DFT results

Crystal, Space group, Case, Theory, Result, measured
Ca3Ni2In3, P-62m, "(20-21) surface, no spin", r2SCAN meta-GGA, surface energy σ 0.78 J m⁻², -
BeIn2SiN4 (101), I-42m, -, r2SCAN meta-GGA, surface energy σ 1.58 J m⁻², -
Nb3B2 (110), P4/mbm, -, r2SCAN meta-GGA, work function φ 3.63 eV, Nb3B2 (P4/mbm): work function 3.35 eV (extrapolated to 0 K from linear high-temperature dependence)
CoNiSb6, C2/m, -, r2SCAN meta-GGA, bulk modulus B0 85 GPa, -
Mn2RhTe6, P-31m, -, r²SCAN+rVV10, crystallographic density Dx 7.03 g/cm3; energy above the lowest-energy combination of other phases 26 meV atom⁻¹; cohesion energy 3.49 eV per atom; density of states at the Fermi level 0.25 per eV per atom, -
Ce2FeRu3, R-3m, -, r²SCAN+rVV10, crystallographic density Dx 10.25 g/cm3; energy above the lowest-energy combination of other phases 41 meV atom⁻¹; cohesion energy 5.88 eV per atom; density of states at the Fermi level 0.84 per eV per atom, -
Ti2Cu (103), I4/mmm, slab: large, RPBE, H adsorption energy (RPBE) -1.03 eV, -
Nb3CP (130), Cmcm, -, "BEEF-vdW, on RPBE's structures", BEEF-vdW hydrogen adsorption energy E_ads -0.76 eV, -
Zn2Ga2O5, R3m, interstitial iron, "the study of a defect (r²SCAN, against HSE06's band edges)", ΔEf of the defect at midgap under optimal growth conditions for its formation 0.47 eV; interstitial formation energy at mid-gap (elemental reference) 0.47 eV, -
Be2SnGeAs4, I-4, Si on As's site, "the study of a defect (r²SCAN, against HSE06's band edges)", "ΔEf of the defect at midgap under optimal growth conditions for its formation 1.00 eV; ΔHf of the defect at EF = E_VBM + Eg/2 on its energetically preferred site, in its most favorable growth limit 1.00 eV", -
La3In5O12, Ia-3d, without spin polarization, HSE06 hybrid DFT, calculated band gap 3.71 eV, -
RbCeTe2, R-3m, -, r2SCAN meta-GGA, bulk modulus B0 27 GPa, -